r²SCAN gives Cu an elastic constant C44 of 92.64 GPa, a Poisson's ratio (Hill average) of 0.342, a longitudinal speed of sound in a polycrystal of 5.117 km/s, a transverse speed of sound in a polycrystal of 2.506 km/s and an elastic Debye temperature of 371.6 K. In the lab, Cu (Fm-3m) shows a C44 of 75.4 GPa (single crystal, 298 K, adiabatic), a Poisson's ratio of 0.355 (polycrystal, 300 K), a longitudinal speed of sound of 4700 m/s (mean value), a transverse speed of sound of 2320 m/s, or 2.32 km/s (A1 (fcc)) and a Debye temperature of 315 K (fcc, 298 K).
PET-MAD-S 1.6 (machine-learned potential) predicts that Zn4SeTe3 (space group I-42m) has an elastic constant C44 of 33.76 GPa, a Poisson's ratio (Hill average) of 0.284, a longitudinal speed of sound in a polycrystal of 3.862 km/s, a transverse speed of sound in a polycrystal of 2.119 km/s and an elastic Debye temperature of 234.5 K.
MACE-MPA-0 (machine-learned potential) predicts that PtCoPd (space group I4mm) has an elastic constant C44 of 112.4 GPa, a Poisson's ratio (Hill average) of 0.315, a longitudinal speed of sound in a polycrystal of 4.815 km/s, a transverse speed of sound in a polycrystal of 2.500 km/s and an elastic Debye temperature of 344.1 K.
PET-OMat-S (machine-learned potential) gives Fe3Pd2 (space group I4/mmm) an elastic constant C44 of 14.37 GPa.